First-principles data

Calculations on La2Mg6Zn3 in P-62m, hexagonal with r²SCAN yield an ε′(633 nm) of -11 and an imaginary part of the dielectric constant at a wavelength of 633 nm of 16.
With r2SCAN+rVV10, we obtain for Ta3Te2 in I4/mmm, tetragonal an ε′(633 nm) of 3.7 and an imaginary part of the dielectric constant at a wavelength of 633 nm of 17.
With r²SCAN, we obtain for Li6MgPb2 in P-3m1, trigonal an ε′(633 nm) of 9.5 and an imaginary part of the dielectric constant at a wavelength of 633 nm of 19.
With r²SCAN, we obtain for Y2Mg3Pd4 in P-3m1, trigonal an ε′(633 nm) of -5.5 and an imaginary part of the dielectric constant at a wavelength of 633 nm of 7.3.
With r²SCAN, we obtain for LaPtCu4 in F-43m, cubic an ε′(633 nm) of -0.73 and an imaginary part of the dielectric constant at a wavelength of 633 nm of 15.
With r²SCAN, we obtain for Li5ScSn6 in P2/m, monoclinic an ε′(633 nm) of -15 and an imaginary part of the dielectric constant at a wavelength of 633 nm of 23.
Calculations on SrCaAgSi3 in Fmmm with r²SCAN yield an ε′(633 nm) of 13 and an imaginary part of the dielectric constant at a wavelength of 633 nm of 11.
With r²SCAN, we obtain for Ta5Si3B in P6_3/mcm, hexagonal an ε′(633 nm) of 0.50 and an imaginary part of the dielectric constant at a wavelength of 633 nm of 23.
With r²SCAN, we obtain for AgZn2In in Cm, monoclinic an ε′(633 nm) of -22 and an imaginary part of the dielectric constant at a wavelength of 633 nm of 23.
With r²SCAN, we obtain for Sc3AgAu2 in P-3m1, trigonal an ε′(633 nm) of -2.7 and an imaginary part of the dielectric constant at a wavelength of 633 nm of 5.9.
Calculations on Sc6Ru5Ag in Immm, orthorhombic with r²SCAN yield an ε′(633 nm) of 0.79 and an imaginary part of the dielectric constant at a wavelength of 633 nm of 14.
Calculations on BaSr2In3 in P4/mmm, tetragonal with r²SCAN yield an ε′(633 nm) of -6.5 and an imaginary part of the dielectric constant at a wavelength of 633 nm of 13.